{"compound": "Au3CuSr2Ge4", "space_group": "No. 115", "method": "r2SCAN", "mean Bader charge (Sr) [e]": 1.43, "mean Bader charge (Cu) [e]": -0.06, "mean Bader charge (Au) [e]": -0.93, "mean Bader charge (Ge) [e]": 0.00}
{"compound": "Zn5Pt2La", "space_group": "No. 71", "method": "r2SCAN", "mean Bader charge (La) [e]": 1.63, "mean Bader charge (Pt) [e]": -1.32, "mean Bader charge (Zn) [e]": 0.20}
{"compound": "Ga2PdNi3La2", "space_group": "No. 156", "method": "r2SCAN", "mean Bader charge (La) [e]": 1.44, "mean Bader charge (Ni) [e]": -0.59, "mean Bader charge (Pd) [e]": -0.96, "mean Bader charge (Ga) [e]": -0.07}
{"compound": "BiPd5Mg2", "space_group": "No. 55", "method": "r2SCAN", "mean Bader charge (Mg) [e]": 1.61, "mean Bader charge (Pd) [e]": -0.69, "mean Bader charge (Bi) [e]": 0.22}
{"compound": "Pb2P2Se6", "space_group": "No. 14", "method": "r2SCAN+rVV10", "mean Bader charge (Pb) [e]": 1.04, "mean Bader charge (P) [e]": 0.41, "mean Bader charge (Se) [e]": -0.48}
{"compound": "AlMnMgS4", "space_group": "No. 74", "method": "r2SCAN", "mean Bader charge (Mg) [e]": 1.67, "mean Bader charge (Mn) [e]": 1.37, "mean Bader charge (Al) [e]": 2.37, "mean Bader charge (S) [e]": -1.35}
{"compound": "AuCu4La2Si3", "space_group": "No. 115", "method": "r2SCAN", "mean Bader charge (La) [e]": 1.56, "mean Bader charge (Cu) [e]": -0.29, "mean Bader charge (Au) [e]": -0.75, "mean Bader charge (Si) [e]": -0.41}
{"compound": "FePO4", "space_group": "No. 33", "method": "r2SCAN+U", "mean Bader charge (Fe) [e]": 1.98, "mean Bader charge (P) [e]": 3.90, "mean Bader charge (O) [e]": -1.47}
{"compound": "TiCu3LiSe4", "space_group": "No. 215", "method": "r2SCAN", "mean Bader charge (Li) [e]": 0.89, "mean Bader charge (Cu) [e]": 0.36, "mean Bader charge (Ti) [e]": 1.59, "mean Bader charge (Se) [e]": -0.89}
{"compound": "AgNi4Sc", "space_group": "No. 216", "method": "r2SCAN", "mean Bader charge (Sc) [e]": 1.62, "mean Bader charge (Ni) [e]": -0.34, "mean Bader charge (Ag) [e]": -0.28}
{"compound": "CuNi2Ge4", "space_group": "No. 166", "method": "r2SCAN", "mean Bader charge (Ni) [e]": -0.34, "mean Bader charge (Cu) [e]": 0.01, "mean Bader charge (Ge) [e]": 0.17}
{"compound": "In4Au3Sr", "space_group": "No. 123", "method": "r2SCAN", "mean Bader charge (Sr) [e]": 1.47, "mean Bader charge (Au) [e]": -1.10, "mean Bader charge (In) [e]": 0.46}
{"compound": "AuPt2RhMg4", "space_group": "No. 166", "method": "r2SCAN", "mean Bader charge (Mg) [e]": 1.62, "mean Bader charge (Rh) [e]": -1.33, "mean Bader charge (Pt) [e]": -1.87, "mean Bader charge (Au) [e]": -1.39}
{"compound": "C6H6BFO2", "space_group": "No. 14", "method": "r2SCAN+rVV10", "mean Bader charge (C) [e]": -0.05, "mean Bader charge (H) [e]": 0.26, "mean Bader charge (B) [e]": 2.30, "mean Bader charge (O) [e]": -1.44, "mean Bader charge (F) [e]": -0.70}
{"compound": "Tl3LiF6", "space_group": "No. 225", "method": "r2SCAN", "mean Bader charge (Li) [e]": 0.93, "mean Bader charge (Tl) [e]": 1.22, "mean Bader charge (F) [e]": -0.77}
{"compound": "Ru3W", "space_group": "No. 194", "method": "r2SCAN", "mean Bader charge (W) [e]": 0.89, "mean Bader charge (Ru) [e]": -0.30}
{"compound": "PdSr2Ba", "space_group": "No. 63", "method": "r2SCAN+rVV10", "mean Bader charge (Ba) [e]": 0.71, "mean Bader charge (Sr) [e]": 0.75, "mean Bader charge (Pd) [e]": -2.22}
{"compound": "Fe4Mn2Cr", "space_group": "No. 1", "method": "r2SCAN", "mean Bader charge (Cr) [e]": 0.37, "mean Bader charge (Mn) [e]": 0.14, "mean Bader charge (Fe) [e]": -0.16}
{"compound": "GaVRu2", "space_group": "No. 123", "method": "r2SCAN", "mean Bader charge (Ru) [e]": -0.83, "mean Bader charge (V) [e]": 1.21, "mean Bader charge (Ga) [e]": 0.45}
{"compound": "Au5K7O2", "space_group": "No. 71", "method": "r2SCAN", "mean Bader charge (K) [e]": 0.79, "mean Bader charge (Au) [e]": -0.61, "mean Bader charge (O) [e]": -1.24}
{"compound": "FeScC", "space_group": "No. 12", "method": "r2SCAN", "mean Bader charge (Sc) [e]": 1.56, "mean Bader charge (Fe) [e]": 0.03, "mean Bader charge (C) [e]": -1.60}
{"compound": "Ga2RuCa6", "space_group": "No. 189", "method": "r2SCAN", "mean Bader charge (Ca) [e]": 1.21, "mean Bader charge (Ru) [e]": -2.89, "mean Bader charge (Ga) [e]": -2.19}
{"compound": "Zr6Pd7Ga16", "space_group": "Fm-3m", "method": "r2SCAN", "mean Bader charge (Zr) [e]": 1.35, "mean Bader charge (Pd) [e]": -1.02, "mean Bader charge (Ga) [e]": -0.06}
{"compound": "NbAg2F8", "space_group": "No. 12", "method": "r2SCAN+rVV10", "mean Bader charge (Ag) [e]": 1.09, "mean Bader charge (Nb) [e]": 3.16, "mean Bader charge (F) [e]": -0.67}
{"compound": "CaGaO2Br", "space_group": "C2/m", "method": "r2SCAN", "mean Bader charge (Ca) [e]": 1.59, "mean Bader charge (Ga) [e]": 1.94, "mean Bader charge (O) [e]": -1.37, "mean Bader charge (Br) [e]": -0.80}
{"compound": "GaRbSiO4", "space_group": "No. 159", "method": "r2SCAN", "mean Bader charge (Rb) [e]": 0.88, "mean Bader charge (Ga) [e]": 2.02, "mean Bader charge (Si) [e]": 3.33, "mean Bader charge (O) [e]": -1.56}
{"compound": "ThGaKBr6", "space_group": "No. 163", "method": "r2SCAN+rVV10", "mean Bader charge (K) [e]": 0.86, "mean Bader charge (Ga) [e]": 0.69, "mean Bader charge (Th) [e]": 2.45, "mean Bader charge (Br) [e]": -0.67}
{"compound": "Pu2YF8", "space_group": "No. 12", "method": "r2SCAN+U", "mean Bader charge (Y) [e]": 2.42, "mean Bader charge (Pu) [e]": 2.05, "mean Bader charge (F) [e]": -0.81}
{"compound": "PdSrBaO3", "space_group": "No. 44", "method": "r2SCAN", "mean Bader charge (Ba) [e]": 1.50, "mean Bader charge (Sr) [e]": 1.58, "mean Bader charge (Pd) [e]": 0.71, "mean Bader charge (O) [e]": -1.26}
{"compound": "PtPd3K2Se6", "space_group": "No. 166", "method": "r2SCAN+rVV10", "mean Bader charge (K) [e]": 0.82, "mean Bader charge (Pd) [e]": 0.11, "mean Bader charge (Pt) [e]": 0.17, "mean Bader charge (Se) [e]": -0.36}
{"compound": "GaPd3La2As4", "space_group": "No. 115", "method": "r2SCAN", "mean Bader charge (La) [e]": 1.64, "mean Bader charge (Pd) [e]": -0.46, "mean Bader charge (Ga) [e]": 0.22, "mean Bader charge (As) [e]": -0.53}
{"compound": "MgRuZn", "space_group": "Imma", "method": "r2SCAN", "mean Bader charge (Mg) [e]": 1.58, "mean Bader charge (Ru) [e]": -1.34, "mean Bader charge (Zn) [e]": -0.24}